| crystal | space group | system | functional | phonon frequency below which 50% of the heat is carried for a grain size of 100 nm [cm⁻¹] | phonon frequency below which 90% of the heat is carried for a grain size of 100 nm [cm⁻¹] |
|---|---|---|---|---|---|
| ZnHgMg$_2$Se$_4$ | I$\bar{4}$2m | at 300 kelvin | r2SCAN+rVV10 | 61 | 118 |
| monoclinic Ca2ScTaO6 | P21/c | at 300 K | r²SCAN | 86 | 284 |
| SrZnNiP$_2$O$_8$ | P$\bar{1}$ | at 300 kelvin | r2SCAN+U | 63 | 160 |
| VMn$_2$SbO$_6$ | P2$_1$/c | at 300 kelvin | r2SCAN+U | 85 | 284 |